Compound	Space group	System	Functional	Remark	Result
native oxide of molybdenum, modeled as amorphous MoO<sub>3</sub> with 4.1 OH per nm²	-	inhibitor layer of butanal (bound by butanal → C4H8O*), 1.46 nm² surface unit cell	ωB97M-V//r2SCAN+rVV10	r2SCAN+rVV10 missed its lab check on layers' densities and losses; one patch of a glass that a learned potential made; some protons have moved; this layer may not form	reaction energy per added molecule from 0 to 0.7 per nm² -0.70 eV; reaction energy per added molecule from 0.7 to 1.4 per nm² -0.84 eV; reaction energy per added molecule from 1.4 to 2 per nm² -0.77 eV; reaction energy per added molecule from 2 to 2.7 per nm² -0.37 eV; reaction energy per added molecule from 2.7 to 3.4 per nm² -0.48 eV; reaction energy per added molecule from 3.4 to 4.1 per nm² -0.44 eV
dissociation of adsorbed CH<sub>3</sub>CH<sub>2</sub>CH<sub>2</sub> into adsorbed CH<sub>3</sub>CH<sub>2</sub>CH and H on Rh(111)	-	-	rev-vdW-DF2	-	d(C–H) at the transition state for the bond being cleaved 1.58 Å; magnitude of the imaginary frequency at the transition state in the rigid-slab approximation 751 cm^-1; net Bader charge of the adsorbate at the transition state -0.10 e; ZPE(TS) − ZPE(reactant state) -0.09 eV
β-trisilicon tetranitride	P6<sub>3</sub>/m	substitutional Fe on the Si site (FeSi), charge +1, spin 5/2, about Cs symmetry, nucleus: Si with 4 N at 1.72 to 1.74 Å, 3.1 Å from the atom with the most spin, mean of 2 alike	r2SCAN on HSE06 geometries	a state with opposed spins is lower; not HSE06's ground state	net unpaired spin inside the atomic Voronoi polyhedron 0.014 electrons
gas-phase electron-impact dissociative ionization e + As<sub>2</sub>H<sub>4</sub> → AsH<sub>2</sub>⁺ + AsH<sub>2</sub> + 2e	-	parent molecule: diarsane	B2GP-PLYP-D3(BJ)//ωB97X-D3(BJ)	this method's mean absolute error is over its lab check's limit	thermodynamic energy threshold E<sub>thr</sub> at 0 K 11.37 eV
the reaction SiF2I* → SiF2* + I* on Si-terminated MnP-type RhSi(011) (axes b < a < c)	-	-	r2SCAN+rVV10//rev-vdW-DF2	the same calculation in rev-vdW-DF2 missed its lab check; the saddle has no imaginary mode on a rigid slab	intrinsic activation energy of the surface step, from the adsorbed reactant 0.01 eV
cyclo[C(CHCH)CHCHCHCH]* on Ni(111)	-	-	optB88-vdW//rev-vdW-DF2	the same calculation in rev-vdW-DF2 missed its lab check	E<sub>form</sub> using CH<sub>4</sub> gas and H<sub>2</sub> gas as references 6.49 eV
B-doped orthorhombic Pbcn HfO<sub>2</sub> with 6.25% of cation sites doped and charge-compensating O vacancies on 1.56% of O sites	-	σ = 0, single SQS configuration, Hf<sub>30</sub>B<sub>2</sub>O<sub>63</sub>	r2SCAN+rVV10	not checked against measurements	minimum pseudocubic lattice parameter 4.893 Å; intermediate-length cell edge in the pseudocubic setting 5.173 Å; max(a<sub>pc</sub>, b<sub>pc</sub>, c<sub>pc</sub>) 5.699 Å
reaction Ir(cod)(Cp)* + O* → Ir(cyclo[CCH2CH2CHCHCH2CH2CH])(Cp)* + OH* on Ir(111)	-	cod: 1,5-cyclooctadiene	harmonic transition-state theory on RPBE//rev-vdW-DF2	a lower path, on which other bonds change too, may exist	log10(k<sub>f</sub>/s⁻¹) at 200 °C, per site at unit coverages 3.1; log10(k<sub>f</sub>/s⁻¹) at 300 °C, per site at unit coverages 4.9; log10(k<sub>f</sub>/s⁻¹) at 400 °C, per site at unit coverages 6.1; 300 °C reverse rate constant per site at unit coverages, log10(k/s⁻¹) -4.2
low-k organosilicate glass (SiCOH) with a 1:1 CH3:Si ratio (Si<sub>22</sub>C<sub>22</sub>O<sub>33</sub>H<sub>66</sub> supercell)	-	one HCl molecule	PBE0-D3(BJ) on r2SCAN+rVV10 geometries	not checked against measurements; the glass is a bond-switching model	solution energy at the most stable site (relative to the free gas, negative if bound, median of 5 cells) -0.43 eV
gas-phase dissociative ionization e⁻ + Mo(PhEt)(CO)3 → Mo(PhEt)(CO)2 + CO⁺ + 2 e⁻	-	PhEt: ethylbenzene	PBE0-D3(BJ)//ωB97X-D3(BJ)	not checked against measurements	thermodynamic energy threshold E<sub>thr</sub> at 0 K 16.36 eV
Ta (tantalum metal)	Im-3m	H-N interstitial pair, 108-site supercell, pair separation 3.74 Å, 1 common host neighbor, H coordinated by 4 Ta and N by 6 Ta	RPBE on rescaled r2SCAN geometries	not checked against measurements	binding energy (positive for attraction) 0.026 eV
rearranged form of bare C54-TiSi2(001), after adsorbing 11.5 H per nm²	-	surface unit cell of 1.57 nm²	RPBE//r2SCAN+rVV10	a rebuilt layer, which a real surface needn't reach	Φ 4.15 eV; work function change relative to the unmodified surface -0.15 eV
bare Cu(111)	-	reaction HfI4 → HfI3* + I*, 0.88 nm² cell	RPBE//r2SCAN+rVV10	not checked against measurements	energy change of reaction from isolated reactants to adsorbed products -0.06 eV
gas-phase dissociative electron attachment e⁻ + Ta(NtBu)(OH) → Ta(OH) + NtBu⁻	-	-	B2GP-PLYP-D3(BJ)//ωB97X-D3(BJ)	not checked against measurements; spin-contaminated	thermodynamic energy threshold E<sub>thr</sub> at 0 K 6.18 eV
isolated neutral Cd–W atom pair	-	lowest-lying state found, central collision (b = 0), energy in the centre-of-mass frame	scalar-relativistic r2SCAN	not checked against measurements	r<sub>min</sub> at 300 eV 0.972 Å; r<sub>min</sub> at 1000 eV 0.734 Å; r<sub>min</sub> at 3000 eV 0.540 Å
ZrSiO4	I41/amd	interstitial H next to interstitial H, charge 0, atom: O with 1 Si at 1.63 Å and 2 Zr at 2.16 to 2.25 Å, 2.2 Å from the defect	HSE06 ΔSCF on r2SCAN geometries	such values missed their lab check	ΔE<sub>B</sub>(O 1s) relative to the perfect crystal 0.14 eV
gas-phase ion-pair formation e⁻ + SiH2(tBu) → SiH(tBu)⁺ + H⁻ + e⁻	-	-	CCSD(T)//ωB97X-D3(BJ)	not checked against measurements	thermodynamic energy threshold E<sub>thr</sub> at 0 K 10.04 eV
Mg-doped polar orthorhombic Hf<sub>0.5</sub>Zr<sub>0.5</sub>O<sub>2</sub> (Pca2₁) with Mg on 3.12% of cation sites and charge-compensating vacancies on 1.56% of O sites	-	Zr<sub>16</sub>Hf<sub>15</sub>MgO<sub>63</sub> SQS supercell, one configuration, matched to the polar phase's (001) plane at +2% biaxial strain, own lowest-energy orientation	r2SCAN+rVV10	not checked against measurements	minimum pseudocubic lattice parameter 4.982 Å; intermediate-length cell edge in the pseudocubic setting 5.139 Å; max(a<sub>pc</sub>, b<sub>pc</sub>, c<sub>pc</sub>) 5.346 Å
Al–ligand bond scission in adsorbed Al(CH<sub>3</sub>CH(CH<sub>2</sub>)CH<sub>3</sub>)3Cl yielding surface-bound Al(CH<sub>3</sub>CH(CH<sub>2</sub>)CH<sub>3</sub>)2Cl and CH<sub>3</sub>CH(CH<sub>2</sub>)CH<sub>3</sub> fragments on Al/Co-terminated CoAl(110)	-	-	rev-vdW-DF2	this method puts whole depositions too far uphill	ΔE of reaction with adsorbates at infinite separation -1.08 eV
amorphous SiO2 with 4.1 OH per nm²	-	methoxo(methyl)bis(methylcyclopentadienyl)hafnium adsorbed on a full inhibitor layer of acetic acid (bound by AcOH + OH* → C2H3O2* + H2O; 3.4 per nm²), less one molecule per cell,, 1.45 nm² cell	transition-state theory on ωB97M-V//r2SCAN+rVV10	not checked against measurements; one patch of a glass that a learned potential made; the slab has a lower form; with estimated vibrations	E<sub>a</sub>(molecular desorption, 250 °C) in the Arrhenius rate law 1.04 eV; log10 k<sub>des</sub> (k<sub>des</sub> in s⁻¹) for desorption of the intact molecule at 150 °C 6.4; log10 k<sub>des</sub> (k<sub>des</sub> in s⁻¹) for desorption of the intact molecule at 250 °C 8.8; log10 k<sub>des</sub> (k<sub>des</sub> in s⁻¹) for desorption of the intact molecule at 350 °C 10.3
decomposition of CH<sub>4</sub>* to CH<sub>3</sub>* + H* on the Al/Ni termination of NiAl(110) in the presence of preadsorbed aluminum (12.8 atoms/nm²)	-	0.94 nm² surface supercell	r2SCAN+rVV10//rev-vdW-DF2	the same calculation in rev-vdW-DF2 missed its lab check on clean surfaces' barriers	intrinsic activation energy of the surface step, from the adsorbed reactant 1.59 eV; saddle-point energy with respect to the gaseous reactant 1.48 eV; change in transition-state energy from the clean surface, with both energies relative to the gas 0.30 eV
HF<sub>2</sub>⁻-mediated Zr–O bond scission in the ZrO<sub>2</sub> model cluster Zr(OH)<sub>2</sub>F-OZr(OH)<sub>3</sub> in water	-	3 additional explicit water molecules, 1 M etchant, pathway in which the metal first binds the incoming group	PBE0-D3(BJ)/SMD//B3LYP-D4	this method missed its lab check; includes the metal's uptake of water; the metal may hold too few waters; forms with a further bridge, which can be much lower, were left out	relative Gibbs energy of the pre-reactive complex (25 °C, separated reactants as zero) -43.6 kJ mol⁻¹; free energy of the Zr–F bond-forming transition state TS1 relative to the isolated reactants at 25 °C -26.6 kJ mol⁻¹; ΔG of the first intermediate (bond unbroken, new non-aqua ligand on the metal) vs. separated reactants at 25 °C -93.5 kJ mol⁻¹; Gibbs energy of the Zr–F bond-forming transition state (TS2) at 25 °C measured from the reactants at infinite separation -61.7 kJ mol⁻¹; second-intermediate free energy referenced to the free reactants (bond not yet broken, entering group other than water bonded to the metal, 25 °C) -126.6 kJ mol⁻¹; Gibbs energy ΔG of the Zr–O bond-breaking transition state TS3 at 25 °C referenced to infinitely separated reactants -75.3 kJ mol⁻¹
the gas-phase dissociation HfCp2Br2⁺ → HfCpBr2 + Cp⁺	-	-	ωB97M-V//ωB97X-D3(BJ)	not checked against measurements	D(0 K) 3.95 eV
polar orthorhombic (Pca21) HfO2 with Ti on 6.25% of the cation sites	-	(001) film at -2% biaxial strain, one quasi-random Hf30Ti2O64 cell, uniform polarization reversal with the polar and spacer layers swapping roles	DFT-LDA	not checked against measurements	ferroelectric switching barrier 81.9 meV per formula unit; total energy change on polarization reversal with the dopant configuration frozen 0.0 meV per formula unit; c-axis spontaneous polarization, half the polarization change on switching 63.6 μC cm⁻²
W(CO)<sub>2</sub>* → W(CO)* + CO* on W(110)	-	-	harmonic transition-state theory on r2SCAN+rVV10//rev-vdW-DF2	the same calculation in rev-vdW-DF2 missed its lab check on barriers	200 °C forward rate constant, log10(k/s⁻¹) -0.9; 300 °C forward rate constant, log10(k/s⁻¹) 1.6; 400 °C forward rate constant, log10(k/s⁻¹) 3.3; 300 °C reverse rate constant per site at unit coverages, log10(k/s⁻¹) 8.3
AlN(10-10) with 1 ML NH<sub>2</sub> atop surface Al and 1 ML H atop surface N (one per site)	-	band of the antisymmetric N-H stretch of hydrogen-bonded NH2 bonded to Al (one mode per cell) at the reacting site after the step N-H* + Hf(NMe2)4 → N-Hf(NMe2)3* + HNMe2, 0.9 nm² supercell	r2SCAN+rVV10	noisy force constants; the product may have lower forms	Cartesian IFC between the bonded atoms in the bond direction 40.8 eV/Å²
amorphous multicomponent oxide with In, Ga and Zn cations in a mole ratio of 1:4:1	-	In atom (with a share of the trapped electrons; neighbours O at 2.03, 2.21, 2.52 and 2.55 Å; nearest metal Ga at 2.59 Å; 2.82 Å from the defect) at an O vacancy holding one H (charge -1; as H on metal; the missing O was bonded to 3 Ga; nearest metals Ga at 1.8 Å, Ga at 2.0 Å, Ga at 2.3 Å, In at 2.8 Å and Ga at 2.9 Å)	HSE06 ΔSCF on r2SCAN geometries	not checked against measurements; a learned potential made the glass; metals trap two of the electrons, and in HSE06 such forms are almost never as stable as charge +1; includes a lasting rearrangement of the glass; without the cell's charged background, about 0.2 eV higher per unit of positive charge	E<sub>B</sub>(In 3d) − ⟨E<sub>B</sub>(In 3d, defect-free film)⟩ 0.08 eV
interstitial hydrogen in amorphous indium gallium zinc oxide (In:Ga:Zn = 1:3:2)	-	168-atom model no. 2, E<sub>F</sub> = E<sub>CBM</sub>, chemical potential from ½H<sub>2</sub>	HSE06 (relaxed in HSE06)	a learned potential made the glass; not checked against measurements; includes a lasting rearrangement of the glass	lowest formation energy over all sites for a hydroxyl next to two trapped electrons at charge -1 0.20 eV
bilayer of MoSSe (S-Mo-Se from the bottom) on MoSSe (Se-Mo-S from the bottom) in AbA CbC stacking	-	stacking notation starts at the bottom, capitals mark anions	HSE06 on r2SCAN+rVV10 geometries	not checked against measurements	zone-center VBM energy with the top-side vacuum level set to zero -5.104 eV; share of the VBM partial charge density in layer 1 from the bottom 50 %; share of the VBM partial charge density in layer 2 from the bottom 50 %; conduction band minimum at K relative to the top vacuum level -3.639 eV; share of the CBM partial charge density in layer 1 from the bottom 50 %; share of the CBM partial charge density in layer 2 from the bottom 50 %
dissociative (e,2e) reaction of gas-phase Si<sub>2</sub>H<sub>5</sub>Cl leading to neutral SiH<sub>3</sub>SiHCl and the H⁺ ion	-	parent molecule: chlorodisilane	ωB97M-V//ωB97X-D3(BJ)	not checked against measurements	thermodynamic energy threshold E<sub>thr</sub> at 0 K 17.22 eV
D023 Al3Zr(114) / 7.7 F atoms per nm² / D023 Al3Zr(114) junction	-	layers listed bottom to top, parallel close-packed rows, the two electrodes aligned	DFT (PBEsol)	the same calculation in r2SCAN missed its lab check; an idealized interface; the parted faces rebuild	smallest work of separation among the possible fracture planes 1.60 J/m2
wurtzite-type Al<sub>0.67</sub>Sc<sub>0.33</sub>N containing Hf at 6.25% of cation sites and charge-balancing cation vacancies at 2.08% of cation sites	-	σ = 0, single SQS configuration, Al<sub>28</sub>Sc<sub>16</sub>Hf<sub>3</sub>N<sub>48</sub>	DFT (PBEsol)	-	stiffened longitudinal acoustic velocity along c 7.56 km s⁻¹